Simulation summary

Task: estimate the HSE06 result for Ti2IrCuSn2 (I-42d).
Answer: computed minimum direct band gap 0.70 eV

Q: What does r2SCAN+rVV10 give for the (01-11) surface of LiBaHTe (P3m1)?
A: The E_surf is 0.69 J/m².

Q: What does HSE06+D3 give for BeAl2As2I2 (P-421m)?
A: The formation energy is -0.54 eV/atom.

Q: What does r²SCAN give for BePbF6 (No. 14)?
A: The net magnetization is 0.00 μ_B/atom.

Q: What does HSE06 give for ZnPbLi2O4 (No. 10)?
A: The computed minimum direct band gap is 2.64 eV.

Task: estimate the r²SCAN result for Ca6Cu16Al7 (Fm-3m).
Answer: atomic volume 16.2 Å³/atom

Q: What does r2SCAN (on a learned potential's structures, which DFT didn't relax again where its forces were small, with any size correction from that potential's own relaxations) give for rosiaite-type strontium metaantimonate (ion: Cu, by: interstitial, directions: 1)?
A: The Cu interstitial migration energy E_m is 0.38 eV.

Q: What does r²SCAN give for hexagonal WC (P-6m2)?
A: The net magnetization is 0.00 μ_B/atom.